First-principles data

| crystal | system | theory | remark | result |
|---|---|---|---|---|
| gas-phase reaction Ga(acnac)3 → Ga(acnac)2 + acnac | acnac: 4-methylamino-3-penten-2-onato | a collision-limit estimate on ωB97M(2)//PBE0-D3(BJ) | not checked against measurements; the program warned about an electronic state | log10 of an upper bound on the high-pressure rate constant in s⁻¹ (200 °C) -22.6; log10 of an upper bound on the high-pressure rate constant in s⁻¹ (300 °C) -14.8; log10 of an upper bound on the high-pressure rate constant in s⁻¹ (400 °C) -9.3 |
| decomposition of adsorbed Al(acac) to adsorbed Al and adsorbed acac on the (111) surface of molybdenum | acac: acetylacetonate | r2SCAN+rVV10//rev-vdW-DF2 | the same calculation in rev-vdW-DF2 missed its lab check; DFT didn't follow the whole path | activation barrier from the adsorbed reactant 0.95 eV |
| isolated neutral Ru–Xe atom pair | lowest state identified, atoms colliding head-on, vs. initial relative kinetic energy | scalar-relativistic r2SCAN | not checked against measurements | distance of closest approach (at 1000 eV) 0.717 Å; distance of closest approach (at 3000 eV) 0.517 Å |
| amorphous multicomponent oxide with In, Ga and Zn cations in a mole ratio of 2:1:1 | O atom (neighbours Zn at 2.07 Å (which has 4 O), In at 2.15 Å (5 O), In at 2.26 Å (5 O), In at 2.35 Å (6 O)), pristine, quenched model 5 | LAK ΔSCF on r2SCAN geometries | not checked against measurements; a learned potential made the glass | core-level O 1s binding-energy shift (relative to its element's mean in the defect-free film) -0.07 eV |